Crystal & Case & Theory & Remark & Result \\
\hline
TaF5* → TaF4* + F* on the Al-terminated Al3Ta(110) surface with 5.0 C2H5/nm² preadsorbed & 1.4 nm² cell & RPBE//rev-vdW-DF2 & the layer rearranges into a higher form than its reference, and a lower one may exist; the reactant is unbound in this method, so this means little & activation barrier relative to the adsorbed reactant 0.18 eV \\
the reaction CHC(CF3)O* → CC(CF3)O* + H* on Ir(100) & - & RPBE//rev-vdW-DF2 & - & activation barrier relative to the adsorbed reactant 0.88 eV \\
elementary step CH2NH2* → CHNH2* + H* at the Si/Ti-terminated (0001) surface of Ti5Si3 & - & r2SCAN+rVV10//rev-vdW-DF2 & the same calculation in rev-vdW-DF2 missed its lab check; run without spin, with rev-vdW-DF2's change with spin added; the program warned about an electronic state; the barrier may be too low, as DFT didn't follow the whole path & activation barrier relative to the adsorbed reactant 1.07 eV \\
Zr(C2H5)I3(ads) → Zr(C2H4)I3(ads) + H(ads) on Al-terminated D023-ZrAl3(110) & - & r2SCAN+rVV10//rev-vdW-DF2 & the same calculation in rev-vdW-DF2 missed its lab check; the barrier may be too low, as DFT didn't follow the whole path & activation barrier relative to the adsorbed reactant 0.70 eV \\
the reaction CH3OH* → CH2OH* + H* on Ru(0001) precovered with 2.9 PF3 per nm² & 1.02 nm² cell & optB88-vdW//rev-vdW-DF2 & the same calculation in rev-vdW-DF2 missed its lab check on clean surfaces' barriers & activation barrier relative to the adsorbed reactant 0.83 eV; reverse activation barrier from the separately adsorbed products 0.80 eV; ΔE_a,app (covered − clean), with gas-phase reference states -0.15 eV \\
the reaction MoO2I2* → MoO2I* + I* on Mo(110) precovered with 10.7 H per nm² & 1.12 nm² cell & r2SCAN+rVV10//rev-vdW-DF2 & the same calculation in rev-vdW-DF2 missed its lab check on clean surfaces' barriers; it may split as it lands & activation barrier relative to the adsorbed reactant 0.10 eV \\
the reaction CHC(C)NH* → CHC(C)N* + H* on Co/Si-terminated CoSi2(110) & - & r2SCAN+rVV10//rev-vdW-DF2 & the same calculation in rev-vdW-DF2 missed its lab check & activation barrier relative to the adsorbed reactant 1.02 eV \\
the reaction SiIOH* → OH* + SiI* on Si-terminated Mo5Si3(110) & - & r2SCAN+rVV10//rev-vdW-DF2 & the same calculation in rev-vdW-DF2 missed its lab check; the barrier may be too low, as DFT didn't follow the whole path & activation barrier relative to the adsorbed reactant 0.89 eV \\